Q: What does HSE06 on r²SCAN geometries give for an O atom (bonded to 3 In and 1 Zn; 1.74 Å from the defect) at an O vacancy (charge 0; the missing O was bonded to 4 In; nearest metals In at 1.7 Å, In at 1.9 Å, In at 2.1 Å, In at 2.6 Å and Zn at 3.2 Å) in amorphous indium gallium zinc oxide with an atomic ratio of In:Ga:Zn = 5:1:3 (remark: such values missed their lab check; a learned potential made the glass; it may ionize in a larger cell; the sign means little, as η is near 1)?
A: The quadrupole coupling C_Q of ¹⁷O is -2.98 MHz.

Task: estimate the r²SCAN with semicore states result for an O atom (bonded to 1 In and 3 Zn at 1.90 to 2.18 Å) in amorphous indium gallium zinc oxide with an atomic ratio of In:Ga:Zn = 2:1:3 (defect-free quenched configuration #1) (remark: such values missed their lab check; a learned potential made the glass).
Answer: quadrupole coupling C_Q of ¹⁷O 3.08 MHz

Task: estimate the DFT (r2SCAN) result for an O atom (bonded to 4 In and 1 Zn; 2.58 Å from the defect) at an O vacancy (charge 0; the missing O was bonded to 2 In and 1 Ga; nearest metals Ga at 1.5 Å, In at 1.8 Å, In at 2.4 Å, Zn at 3.2 Å and Zn at 3.2 Å) in amorphous InGaZnO4 (cooled at 3 K/ps) (remark: such values missed their lab check; a learned potential made the glass).
Answer: quadrupole coupling C_Q of ¹⁷O -1.07 MHz and field-gradient asymmetry η 0.56

Task: estimate the LAK on r²SCAN geometries result for an O atom (bonded to 1 Ga and 3 Zn; 2.64 Å from the defect) at an O vacancy holding one H (charge +1; as H on metal; the missing O was bonded to 2 Ga and 2 Zn; nearest metals Ga at 1.8 Å, Zn at 2.0 Å, Ga at 2.5 Å, Zn at 2.7 Å and Zn at 2.9 Å) in amorphous GaZnO_x (Ga/Zn = 1/1) (remark: such values missed their lab check; a learned potential made the glass).
Answer: quadrupole coupling C_Q of ¹⁷O 3.01 MHz